DFT results

beta-SiC, silicon-site magnesium (Mg$_{\mathrm{Si}}$), 3C polytype, charge +1, spin 3/2, about Td symmetry, nucleus: Si with 4 C at 1.88 to 1.89 Å, 3.42 Å from the atom with the most spin, mean of 12 alike by DFT-HSE06 (remark: the isotropic part lacks core polarization) -> Fermi-contact hyperfine coupling a for silicon-29 1.40 MHz, b(²⁹Si) (A∥ = a + 2b) -0.10 MHz
c-Si, antimony–platinum defect pair (Sb$_{\mathrm{Si}}$–Pt$_{\mathrm{Si}}$), charge 0, spin 1/2, about Cs symmetry, nucleus: Si with 4 Si at 2.35 to 2.37 Å, 5.94 Å from the atom with the most spin, mean of 2 alike by r2SCAN on HSE06 geometries (remark: the isotropic part lacks core polarization) -> Fermi-contact hyperfine coupling a for silicon-29 -24.7 MHz, b(²⁹Si) (A∥ = a + 2b) -2.61 MHz